Computed values

compound	symmetry	system	theory	shear modulus of elasticity [GPa]	Young's modulus of elasticity [GPa]	experimental value
Ni5CuGa2Al2	R-3m	no spin	r2SCAN	52	142	-
gamma-SeO₂	-	-	r2SCAN+rVV10	17	44	-
tetragonal Tb₂NiAl₆	I4/mmm	-	r2SCAN	60	145	-
Au3Cd	I4/mmm	-	r2SCAN	25	69	-
trigonal LuHgAsTe	P3m1	-	r2SCAN+rVV10	21	56	-
Tl2U2O7	C2/m	-	r2SCAN	16	43	-
CuBe3	P3m1	-	PBE	115	268	-
rhombohedral V₂Rh₃Ir₃	R3̄m	-	r2SCAN	203.8	503	-
LiNi3O4	Pm-3m	-	r2SCAN	107	274	-
WOCl3	P-1	-	r2SCAN+rVV10	11.9	30.2	-
orthorhombic CoRhGe₂	Pmn2₁	-	r2SCAN	75	195	-
tetragonal Ni₂RhPtZn₄	I4/mmm	-	r2SCAN	74	196	-
tetragonal LiBiPd₂O₄	P4/nmm	-	r2SCAN	31	83	-
perovskite HgMnO₃	-	-	r2SCAN	94	244	-
CePt2B	P6222	-	PBE	29	81	-
CaPd2AuBi	P4/nmm	-	r2SCAN	25	69	-
rhombohedral HgGeF₆	R3̄	-	r2SCAN+rVV10	15	39	-
tetragonal Ba₉Sr₁₁O₂₀	P4/mmm	-	r2SCAN	45	114	-
Mg4Ir4BP	C2	no spin	r2SCAN	44	119	-
orthorhombic B₂O₃	Cmcm	-	r2SCAN+rVV10	47	113	B2O3 (amorphous, glass): shear modulus = 6.7 GPa (ultrasonic), Young's modulus = 17.4 GPa (ultrasonic)
hexagonal Na₂Ag₂ZnTe₃	P6₃mc	-	r2SCAN	17	44	-
tetragonal Gd₂Pd₂Sn	P4/mbm	-	r2SCAN	32	86	-
cubic ScNi₄In	F4̄3m	-	r2SCAN	69.9	184	-
tetragonal LaPd₂BiSb	P4/nmm	-	r2SCAN	19	53	-
cubic Sr₆Sn₂OF	Fm3̄m	-	r2SCAN	26	64	-
cubic Ba₂CaWO₆	Fm3̄m	-	r2SCAN	71	179	-
rhombohedral TlCdSbTe₃	R3m	-	r2SCAN+rVV10	11.2	30.5	-
hexagonal CrV₃N₄	P6̄m2	-	PBE	262.8	627	-
rhombohedral Tl₂Pb(SeO₄)₂	R3̄m	-	r2SCAN+rVV10	14	39	-
CsGaSi3As4	Cm	-	r2SCAN	20	51	-
orthorhombic CaYB₈	Cmmm	-	PBE	127.7	303	-
orthorhombic LaCoSn	Pnma	ISPIN = 1	PBE	35	91	-